Calculated properties

When an As vacancy with added N near the interface of Al2O3 on As-terminated GaAs(001) (0.7 Å into the GaAs from interface 1, the upper As-terminated (001) face of GaAs against Al2O3) is calculated with HSE06 (remark: one site in one model; shallow levels aren't counted), the sole stable charge state within the GaAs band gap is 0.00 e.
When the elementary step CoH(PF3)2* → CoH(PF3)* + PF3* on CoSi2(110) with mixed Co/Si termination is calculated with RPBE//rev-vdW-DF2, the activation energy from the adsorbed reactant is 0.79 eV.